According to r²SCAN+rVV10, GaMe3 adsorbed on hydroxylated wurtzite ZnO(0001), with 5.6 bridging OH per nm² (coverage 0.92 per nm², reacted: split into GaC2H6 (on O) and CH3 (on Zn), 1 Ga-C bond opened) (remark: not checked against measurements; the slab has an unscreened polarization field; other products may be lower) has an adsorption energy with surface reaction, referenced to the gas-phase molecule (exothermic negative) of -2.20 eV.
According to ωB97M-V//r²SCAN+rVV10, CH4 adsorbed on bare β-Si3N4(0001) (coverage 0.67 per nm², reacted: split into CH3 (on Si) and H (on N), 1 C-H bond opened) (remark: not checked against measurements; the surface is metastable, as it has a lower form; other products may be lower) has an adsorption energy with surface reaction, referenced to the gas-phase molecule (exothermic negative) of -1.92 eV.
According to vdW-DF2, AlMe3 adsorbed on bare TiN(111), ending in Ti (coverage 1.08 per nm², reacted: split into AlC2H5 (on Ti), CH3 (on Ti) and H (on Ti), 1 Al-C and 1 C-H bonds opened) (remark: the same calculation in r2SCAN+rVV10 missed its lab check; counts from the monomer, though the vapour can be largely dimers; other products may be lower) has an adsorption energy with surface reaction, referenced to the gas-phase molecule (exothermic negative) of -4.29 eV.
At the r²SCAN+rVV10 level, NF₃ adsorbate on a hydroxylated TiO₂(001) anatase surface with a terminal OH coverage of 4.7 per nm² (coverage 0.78 per nm², reacted: split into NO (with O from the surface, unbound) and 3 × F (on Ti), 3 F-N bonds opened) (remark: not checked against measurements; the real surface's reconstruction is left out; other products may be lower) shows an adsorption energy with surface reaction, referenced to the gas-phase molecule (exothermic negative) of -4.58 eV.
At the r²SCAN+rVV10 level, InMe3 adsorbed on Si(100)-(2×1), with one Cl on each dimer atom (coverage 0.85 per nm², reacted: split into InC2H6Cl (with Cl from the surface, unbound) and CH3 (on Si), 1 In-C bond opened) (remark: not checked against measurements; other products may be lower) shows an adsorption energy with surface reaction, referenced to the gas-phase molecule (exothermic negative) of -1.43 eV.
At the r²SCAN+rVV10 level, InMe3 adsorbed on bare Ge(100), with buckled dimers (p(2×2)) (coverage 0.78 per nm², reacted: split into InC2H6 (on Ge) and CH3 (on Ge), 1 In-C bond opened) (remark: this method missed its lab check) shows an adsorption energy with surface reaction, referenced to the gas-phase molecule (exothermic negative) of -2.47 eV.
At the HSE06-D3//r²SCAN+rVV10 level, atomic N adsorbed on α-cristobalite SiO2(101) with 4.9 F per nm² (coverage 0.61 per nm², reacted: NO (with O from the surface, on Si)) (remark: not checked against measurements; other products may be lower) shows an adsorption energy with surface reaction, referenced to the gas-phase molecule (exothermic negative) of -0.72 eV.
At the rev-vdW-DF2 level, SiH2(NEt2)2 adsorbed on bare Ir(111) (coverage 0.63 per nm², reacted: split into SiC8H20N2 (on Ir) and 2 × H (on Ir), 2 Si-H bonds opened) (remark: the same calculation in r2SCAN+rVV10 missed its lab check; other products may be lower) shows an adsorption energy with surface reaction, referenced to the gas-phase molecule (exothermic negative) of -3.95 eV.